At the HSE06 level, LaPtSiGe (#38) shows a formation energy of -1.10 eV per atom.
At the PBEsol level, ZrRh5In4 (#123) shows a formation energy of -0.53 eV per atom.
At the MACE-MPA-0 (machine-learned potential) level, Zr3Ni4SiGe3 (#44) shows a formation energy of -0.74 eV per atom.
According to r2SCAN, Ca2Au2Al (#15) has a formation energy of -0.74 eV per atom.
According to HSE06, CdHg2Se3 (#9) (remark: doubtful: it includes the strain energy of another functional's geometry) has a formation energy of -0.46 eV per atom.
According to PET-OMat-S (machine-learned potential), Rh5NiAl6 (#71) has a formation energy of -0.99 eV per atom.
According to LDA, a sheet of Co3NiO8 (R-3m) (1 layer) (remark: doubtful: it includes the strain energy of another functional's geometry) has a formation energy of -1.15 eV per atom.
According to r²SCAN+rVV10, ScInAl2N4 (#12) has a formation energy of -1.20 eV per atom.
At the r2SCAN level, Ta4Rh5In (#123) shows a formation energy of -0.50 eV per atom.
According to PBEsol, NiPtTe10 (C2/m) has a formation energy of -0.13 eV per atom.
At the PET-OMat-S (machine-learned potential) level, TaNb5C3Se6 (#8) (remark: doubtful: it includes the strain energy of another functional's geometry) shows a formation energy of -0.78 eV per atom.
At the OFR2 level, KGa (#62) (remark: doubtful: it includes the strain energy of another functional's geometry) shows a formation energy of -0.07 eV per atom.